First-principles data

At the PBEsol+DMFT level, Ti2Pd2Sn (R-3m) shows a maximum dynamically screened moment of a d shell in the paramagnetic state of 0.511 Bohr magnetons, a largest instantaneous d-electron local moment of 1.705 Bohr magnetons and a quasi-particle mass in units of the bare band mass of 1.462.

According to PBEsol+DMFT, orthorhombic Cu$_{3}$AgO$_{4}$ (Pmmm, #47) has a maximum dynamically screened moment of a d shell in the paramagnetic state of 0.880 Bohr magnetons and a largest instantaneous d-electron local moment of 0.964 Bohr magnetons.

According to PBEsol+DMFT, rhombohedral Ti$_{7}$C$_{2}$N$_{5}$ (R-3m, #166) has a maximum dynamically screened moment of a d shell in the paramagnetic state of 0.095 Bohr magnetons and a largest instantaneous d-electron local moment of 1.462 Bohr magnetons.

At the PBEsol+DMFT level, Ti substituting for Hf (next to 4 Se and 2 Te) in Hf3ZrSe5Te3 (P1) (1 in 6) shows a maximum dynamically screened moment of a d shell in the paramagnetic state of 0.063 Bohr magnetons and a largest instantaneous d-electron local moment of 1.409 Bohr magnetons.

At the PBEsol+DMFT level, tetragonal Fe$_{2}$TlSe$_{2}$ (I4/mmm, #139) shows a maximum dynamically screened moment of a d shell in the paramagnetic state of 2.374 Bohr magnetons and a largest instantaneous d-electron local moment of 2.662 Bohr magnetons.

At the PBEsol+DMFT level, the neutral Al vacancy (V$_\text{Al}$) (next to 12 Al) in trigonal CoCuAl$_{4}$ (P3m1, #156) (24-atom supercell) shows a maximum dynamically screened moment of a d shell in the paramagnetic state of 0.376 Bohr magnetons and a largest instantaneous d-electron local moment of 1.409 Bohr magnetons.

At the PBEsol+DMFT level, Pt incorporated on the Ir sublattice (Pt$_\text{Ir}$) in trigonal Ru$_{3}$Ir$_{2}$Co (P-3m1, #164) (doped with 25% platinum) shows a maximum dynamically screened moment of a d shell in the paramagnetic state of 0.613 Bohr magnetons and a largest instantaneous d-electron local moment of 1.627 Bohr magnetons.

According to PBEsol+DMFT, the neutral Ca vacancy (Vac$_\text{Ca}$) in monoclinic Ca$_{2}$TiVO$_{6}$ (C2/m, #12) (40-atom supercell) has a maximum dynamically screened moment of a d shell in the paramagnetic state of 0.930 Bohr magnetons and a largest instantaneous d-electron local moment of 1.590 Bohr magnetons.

At the PBEsol+DMFT level, the (110) cubic YPdNiIn surface (F-43m, #216) (7.0 Å slab) shows a maximum dynamically screened moment of a d shell in the paramagnetic state of 0.094 Bohr magnetons, a largest instantaneous d-electron local moment of 0.987 Bohr magnetons and a quasi-particle mass in units of the bare band mass of 1.154.

At the PBEsol+DMFT level, Cd incorporated on the Ni sublattice (Cd$_\text{Ni}$) in rhombohedral InNiO$_{3}$ (R3c, #161) (site fraction 1/8) shows a maximum dynamically screened moment of a d shell in the paramagnetic state of 1.644 Bohr magnetons and a largest instantaneous d-electron local moment of 1.775 Bohr magnetons.

At the PBEsol+DMFT level, S incorporated on the Te sublattice (S$_\text{Te}$) in trigonal Zr$_{6}$RuTe$_{2}$ (P31m, #157) (site fraction 1/6) shows a maximum dynamically screened moment of a d shell in the paramagnetic state of 0.067 Bohr magnetons and a largest instantaneous d-electron local moment of 1.515 Bohr magnetons.

At the PBEsol+DMFT level, the neutral B vacancy (V$_\text{B}$) (8-fold site) in orthorhombic Ti$_{3}$AlB$_{4}$ (Pmmm, #47) (32-atom supercell) shows a maximum dynamically screened moment of a d shell in the paramagnetic state of 0.114 Bohr magnetons and a largest instantaneous d-electron local moment of 1.601 Bohr magnetons.

At the PBEsol+DMFT level, the (0001) surface of Co2GaGe2 (P-3m1) (4.7 Å film) shows a maximum dynamically screened moment of a d shell in the paramagnetic state of 0.220 Bohr magnetons, a largest instantaneous d-electron local moment of 1.408 Bohr magnetons and a quasi-particle mass in units of the bare band mass of 1.408.

According to PBEsol+DMFT, tetragonal TiPt$_{2}$Al (P4/mmm, #123) has a maximum dynamically screened moment of a d shell in the paramagnetic state of 0.252 Bohr magnetons, a largest instantaneous d-electron local moment of 1.641 Bohr magnetons and a quasi-particle mass in units of the bare band mass of 1.172.

According to PBEsol+DMFT, Bi substituting for Mn (12-fold site) in Mn4N (Pm-3m) (12.5% Bi) has a maximum dynamically screened moment of a d shell in the paramagnetic state of 3.496 Bohr magnetons and a largest instantaneous d-electron local moment of 3.674 Bohr magnetons.

At the PBEsol+DMFT level, the (10-11) rhombohedral Co$_{3}$Al$_{4}$ surface (R-3m, #166) (6.8 Å slab) shows a maximum dynamically screened moment of a d shell in the paramagnetic state of 0.739 Bohr magnetons, a largest instantaneous d-electron local moment of 1.463 Bohr magnetons and a quasi-particle mass in units of the bare band mass of 2.014.

At the PBEsol+DMFT level, Cu2MoO5 (C2/m) shows a maximum dynamically screened moment of a d shell in the paramagnetic state of 0.890 Bohr magnetons and a largest instantaneous d-electron local moment of 0.962 Bohr magnetons.

According to PBEsol+DMFT, the neutral Hf vacancy (V$_\text{Hf}$) in hexagonal HfFePd$_{6}$ (P6$_{3}$/mmc, #194) (32-atom supercell) has a maximum dynamically screened moment of a d shell in the paramagnetic state of 3.049 Bohr magnetons and a largest instantaneous d-electron local moment of 3.154 Bohr magnetons.

According to PBEsol+DMFT, tetragonal La$_{2}$Pt$_{3}$MnSi$_{4}$ (P-4m2, #115) has a maximum dynamically screened moment of a d shell in the paramagnetic state of 3.044 Bohr magnetons and a largest instantaneous d-electron local moment of 3.322 Bohr magnetons.

At the PBEsol+DMFT level, the (001) cubic Ti$_{3}$Zn$_{2}$O surface (P4$_{1}$32, #213) (5.1 Å slab) shows a maximum dynamically screened moment of a d shell in the paramagnetic state of 0.645 Bohr magnetons, a largest instantaneous d-electron local moment of 1.757 Bohr magnetons and a quasi-particle mass in units of the bare band mass of 1.473.

According to PBEsol+DMFT, the (100) tetragonal PdCo$_{2}$Ge$_{2}$ surface (P4/mbm, #127) (6.8 Å slab) has a maximum dynamically screened moment of a d shell in the paramagnetic state of 1.077 Bohr magnetons, a largest instantaneous d-electron local moment of 1.660 Bohr magnetons and a quasi-particle mass in units of the bare band mass of 2.853.

According to PBEsol+DMFT, the (010) surface of Ti2TaAl3 (Cmmm) (5.9 Å film) has a maximum dynamically screened moment of a d shell in the paramagnetic state of 0.308 Bohr magnetons, a largest instantaneous d-electron local moment of 1.684 Bohr magnetons and a quasi-particle mass in units of the bare band mass of 1.214.

According to PBEsol+DMFT, Pt incorporated on the Ni sublattice (Pt$_\text{Ni}$) (next to 4 Mn and 8 Ni) in tetragonal MnFe$_{2}$Pd$_{4}$Ni$_{5}$ (P4/mmm, #123) (doped with 20% platinum) has a maximum dynamically screened moment of a d shell in the paramagnetic state of 3.720 Bohr magnetons and a largest instantaneous d-electron local moment of 3.857 Bohr magnetons.

According to PBEsol+DMFT, CaLaFe2O6 (R32) has a maximum dynamically screened moment of a d shell in the paramagnetic state of 4.148 Bohr magnetons and a largest instantaneous d-electron local moment of 4.254 Bohr magnetons.

At the PBEsol+DMFT level, a sheet of rhombohedral Na$_{2}$PdCl$_{6}$ (sodium hexachloropalladate(IV)) (R-3, #148) (2 ML) shows a maximum dynamically screened moment of a d shell in the paramagnetic state of 0.000 Bohr magnetons and a largest instantaneous d-electron local moment of 1.070 Bohr magnetons.

At the PBEsol+DMFT level, a neutral Fe-on-Sc antisite (Fe$_\text{Sc}$) in rhombohedral Sc$_{2}$Fe$_{3}$Ir (R-3m, #166) (24-atom supercell) shows a maximum dynamically screened moment of a d shell in the paramagnetic state of 2.673 Bohr magnetons and a largest instantaneous d-electron local moment of 2.844 Bohr magnetons.

According to PBEsol+DMFT, A15 Cr$_{3}$Rh has a maximum dynamically screened moment of a d shell in the paramagnetic state of 0.511 Bohr magnetons and a largest instantaneous d-electron local moment of 2.094 Bohr magnetons.

According to PBEsol+DMFT, tetragonal Fe$_{7}$Co$_{5}$Ni$_{2}$ (P4/mmm, #123) has a maximum dynamically screened moment of a d shell in the paramagnetic state of 2.547 Bohr magnetons and a largest instantaneous d-electron local moment of 2.751 Bohr magnetons.

At the PBEsol+DMFT level, CaInVF6 (P312) shows a maximum dynamically screened moment of a d shell in the paramagnetic state of 1.964 Bohr magnetons and a largest instantaneous d-electron local moment of 2.083 Bohr magnetons.

At the PBEsol+DMFT level, Mn incorporated on the Ni sublattice (Mn$_\text{Ni}$) in wolframite-type nickel molybdate (site fraction 1/4) (remark: not the ground state) shows a maximum dynamically screened moment of a d shell in the paramagnetic state of 4.704 Bohr magnetons and a largest instantaneous d-electron local moment of 4.737 Bohr magnetons.

According to PBEsol+DMFT, tetragonal MgZr$_{3}$Co$_{2}$ (P4/mmm, #123) has a maximum dynamically screened moment of a d shell in the paramagnetic state of 0.440 Bohr magnetons, a largest instantaneous d-electron local moment of 1.488 Bohr magnetons and a quasi-particle mass in units of the bare band mass of 1.410.

At the PBEsol+DMFT level, cubic Co$_{8}$Fe$_{4}$SiGe$_{3}$ (Pm-3m, #221) shows a maximum dynamically screened moment of a d shell in the paramagnetic state of 2.546 Bohr magnetons and a largest instantaneous d-electron local moment of 2.735 Bohr magnetons.